Computed values

Calculations on an interfacial Si dangling bond (O₂Si back-bonds) at the Si(110)/SiO2 interface (1.4 Å into the amorphous SiO2 from interface 1, total charge 0, reaction: Si• + HCl → Si-Cl + H) with HSE06 + transition-state theory with a kT/h prefactor (remark: one path at one site in one model; not checked against measurements) yield a log10(k_forward [s⁻¹]), ZPE included, at 125 °C of 5.9, a log10(k_forward [s⁻¹]), ZPE included, at 400 °C of 9.0, a log10(k_reverse [s⁻¹]) at 125 °C, incl. ZPE of 3.7 and a log10(k_reverse [s⁻¹]) at 400 °C, incl. ZPE of 7.7.
With r2SCAN + transition-state theory with a kT/h prefactor, we obtain for a regular Si-O bond near the interface of SiO2 on Si0.75Ge0.25(001) strained to Si (0.8 Å into the amorphous SiO2 from interface 1, total charge 0, reaction: Si-O + H2 → Si-H + H-O) (remark: one path at one site in one model; not checked against measurements) a log10(k_forward [s⁻¹]), ZPE included, at 125 °C of -27.6, a log10(k_forward [s⁻¹]), ZPE included, at 400 °C of -10.8, a log10(k_reverse [s⁻¹]) at 125 °C, incl. ZPE of 5.7 and a log10(k_reverse [s⁻¹]) at 400 °C, incl. ZPE of 8.9.
Calculations on a regular As-As bond near the interface of Al2O3 on As-terminated In0.5Ga0.5As(001) (1.2 Å into the In0.5Ga0.5As from interface 1, the upper As-terminated (001) face of In0.5Ga0.5As against Al2O3, total charge +1, reaction: among the atoms of As-H-As, a step that breaks As-As and As-H and forms As-As, O-H and Al-O) with HSE06 + transition-state theory with a kT/h prefactor (remark: one path at one site in one model; a more direct path may be much lower; more than one step, with one saddle converged; not checked against measurements) yield a log10(k_forward [s⁻¹]), ZPE included, at 125 °C of -16.2 and a log10(k_forward [s⁻¹]), ZPE included, at 400 °C of -4.1.
With RPBE + transition-state theory with a kT/h prefactor, we obtain for oxygen vacancy near the Si4O5N2/Si(001) interface (0.3 Å into the amorphous Si4O5N2 from interface 1, total charge 0, reaction: Si-Si + NH3 → Si-NH2 + H-Si) (remark: one path at one site in one model; an end point may not be fully relaxed; more than one step, with one saddle converged; not checked against measurements) a log10(k_forward [s⁻¹]), ZPE included, at 125 °C of -10.7, a log10(k_forward [s⁻¹]), ZPE included, at 400 °C of -0.8, a log10(k_reverse [s⁻¹]) at 125 °C, incl. ZPE of -16.7 and a log10(k_reverse [s⁻¹]) at 400 °C, incl. ZPE of -4.3.
With HSE06 + transition-state theory with a kT/h prefactor, we obtain for a Si dangling bond (backed by three N) near the interface of Si3N4 on the polar faces of Al0.25Ga0.75N (1.0 Å into the amorphous Si3N4 from interface 2, the N face, (000-1), of Al0.25Ga0.75N against Si3N4, total charge 0, reaction: Si• + H2 → Si-H + H) (remark: one path at one site in one model; not checked against measurements) a log10(k_forward [s⁻¹]), ZPE included, at 125 °C of 7.6 and a log10(k_forward [s⁻¹]), ZPE included, at 400 °C of 10.0.
With HSE06 + transition-state theory with a kT/h prefactor, we obtain for regular O site near the interface between amorphous In3GaZn2O8 and amorphous HfO2 on top of it (2.0 Å into the amorphous HfO2 from interface 1, total charge +1, reaction: O-H → H on another O, sought towards the channel's middle) (remark: one path at one site in one model; a higher saddle may be missing; more than one step, with one saddle converged; not checked against measurements) a log10(k_forward [s⁻¹]), ZPE included, at 125 °C of -1.8 and a log10(k_forward [s⁻¹]), ZPE included, at 400 °C of 4.4.
Calculations on an O vacancy near the interface of monoclinic HfO2(001) on amorphous SiO2 (2.2 Å into the amorphous SiO2 from interface 1, total charge 0, reaction: Si-Si + H2O → Si-OH + H-Si) with HSE06 + transition-state theory with a kT/h prefactor (remark: one path at one site in one model; a route with other bond changes is lower; an end point may not be fully relaxed; not checked against measurements) yield a log10(k_forward [s⁻¹]), ZPE included, at 125 °C of -5.5, a log10(k_forward [s⁻¹]), ZPE included, at 400 °C of 2.3, a log10(k_reverse [s⁻¹]) at 125 °C, incl. ZPE of -18.3 and a log10(k_reverse [s⁻¹]) at 400 °C, incl. ZPE of -5.3.
With r2SCAN + transition-state theory with a kT/h prefactor, we obtain for a regular Hf-O bond near the interface of amorphous HfO2 on amorphous InGa3Zn2O8 (1.6 Å into the amorphous HfO2 from interface 2, total charge 0, reaction: Hf-O + H2 → Hf-H + H-O) (remark: one path at one site in one model; not checked against measurements) a log10(k_forward [s⁻¹]), ZPE included, at 125 °C of 2.1, a log10(k_forward [s⁻¹]), ZPE included, at 400 °C of 6.7, a log10(k_reverse [s⁻¹]) at 125 °C, incl. ZPE of 10.4 and a log10(k_reverse [s⁻¹]) at 400 °C, incl. ZPE of 11.6.
With HSE06 + transition-state theory with a kT/h prefactor, we obtain for an O vacancy near the interface of SiO2 on the ±c polar faces of 4H-SiC (3.1 Å into the amorphous SiO2 from interface 1, the Si face, (0001), of 4H-SiC against SiO2, total charge 0, reaction: Si-Si + H2 → Si-H + H-Si) (remark: one path at one site in one model; not checked against measurements) a log10(k_forward [s⁻¹]), ZPE included, at 125 °C of -8.5, a log10(k_forward [s⁻¹]), ZPE included, at 400 °C of 0.5, a log10(k_reverse [s⁻¹]) at 125 °C, incl. ZPE of -17.7 and a log10(k_reverse [s⁻¹]) at 400 °C, incl. ZPE of -5.0.
Calculations on near-interface oxygen vacancy in a-SiO2/a-InGaZnO4 (0.8 Å into the amorphous InGaZnO4 from interface 1, total charge 0, reaction: among the atoms of the O vacancy + H2, a step that breaks Ga-H, In-O, In-O, In-Si and O-H and forms Ga-H, In-O, In-O and Si-H) with r2SCAN+rVV10 + transition-state theory with a kT/h prefactor (remark: one path at one site in one model; a more direct path may be much lower; not checked against measurements) yield a log10(k_forward [s⁻¹]), ZPE included, at 125 °C of -2.8, a log10(k_forward [s⁻¹]), ZPE included, at 400 °C of 3.8, a log10(k_reverse [s⁻¹]) at 125 °C, incl. ZPE of -6.9 and a log10(k_reverse [s⁻¹]) at 400 °C, incl. ZPE of 1.4.
With r2SCAN + transition-state theory with a kT/h prefactor, we obtain for Si dangling bond back-bonded to two Si and one O near the interface of the HfO2/SiO2/Si(001) stack (0.6 Å into the Si from interface 1, the upper (001) face of Si against SiO2, total charge 0, reaction: Si• + HF → Si-F + H) (remark: one path at one site in one model; the released atom ends up bonded, not free; not checked against measurements) a log10(k_forward [s⁻¹]), ZPE included, at 125 °C of -6.5, a log10(k_forward [s⁻¹]), ZPE included, at 400 °C of 1.6, a log10(k_reverse [s⁻¹]) at 125 °C, incl. ZPE of -7.7 and a log10(k_reverse [s⁻¹]) at 400 °C, incl. ZPE of 1.0.
Calculations on a near-interface Si dangling bond with three Si back-bonds at Al2O3/Si(001) (0.5 Å into the Si from interface 2, the lower (001) face of Si against Al2O3, total charge 0, reaction: Si-H → bare Si + H in a nearby bond) with r2SCAN + transition-state theory with a kT/h prefactor (remark: one path at one site in one model; the same calculation in HSE06 missed its lab check) yield a log10(k_forward [s⁻¹]), ZPE included, at 125 °C of -15.8, a log10(k_forward [s⁻¹]), ZPE included, at 400 °C of -3.9, a log10(k_reverse [s⁻¹]) at 125 °C, incl. ZPE of 5.0 and a log10(k_reverse [s⁻¹]) at 400 °C, incl. ZPE of 8.4.
With r2SCAN+rVV10 + transition-state theory with a kT/h prefactor, we obtain for a Ga dangling bond (backed by three N) near the interface of Al2SiO5 on GaN(0001) (0.9 Å into the GaN from interface 1, the Ga face, (0001), of GaN against Al2SiO5, total charge 0, reaction: Ga• + H2 → Ga-H + H) (remark: one path at one site in one model; the released atom ends up bonded, not free; not checked against measurements) a log10(k_forward [s⁻¹]), ZPE included, at 125 °C of 7.4 and a log10(k_forward [s⁻¹]), ZPE included, at 400 °C of 9.9.
With r2SCAN+rVV10 + transition-state theory with a kT/h prefactor, we obtain for near-interface oxygen vacancy in a-Al2O3/a-In3GaZn2O8 (0.4 Å into the amorphous In3GaZn2O8 from interface 1, total charge 0, reaction: the O vacancy + H2 → 2 H on its cations) (remark: one path at one site in one model; not checked against measurements) a log10(k_forward [s⁻¹]), ZPE included, at 125 °C of 5.1, a log10(k_forward [s⁻¹]), ZPE included, at 400 °C of 8.5, a log10(k_reverse [s⁻¹]) at 125 °C, incl. ZPE of -1.7 and a log10(k_reverse [s⁻¹]) at 400 °C, incl. ZPE of 4.5.
With r2SCAN + transition-state theory with a kT/h prefactor, we obtain for the Si dangling bond with one Ge, one O and one Si neighbour near the interface of HfO2/SiO2 on (001)-oriented Si0.75Ge0.25 strained to Si (0.6 Å into the Si0.75Ge0.25 from interface 1, the upper (001) face of Si0.75Ge0.25 against SiO2, total charge 0, reaction: Si• + HF → Si-F + H) (remark: one path at one site in one model; the released atom ends up bonded, not free; the reactants have a lower arrangement; not checked against measurements) a log10(k_forward [s⁻¹]), ZPE included, at 125 °C of 2.5 and a log10(k_forward [s⁻¹]), ZPE included, at 400 °C of 7.0.
Calculations on an O vacancy near the interface of amorphous Al2O3 on bixbyite In2O3(001) (7.2 Å into the bixbyite In2O3 from interface 2, total charge +1, reaction: H in the O vacancy → the vacancy + H on a nearby anion) with r2SCAN + transition-state theory with a kT/h prefactor (remark: one path at one site in one model; may include a change elsewhere in the stack; an end point may not be fully relaxed; not checked against measurements) yield a log10(k_forward [s⁻¹]), ZPE included, at 125 °C of -4.5, a log10(k_forward [s⁻¹]), ZPE included, at 400 °C of 2.9, a log10(k_reverse [s⁻¹]) at 125 °C, incl. ZPE of 6.9 and a log10(k_reverse [s⁻¹]) at 400 °C, incl. ZPE of 9.6.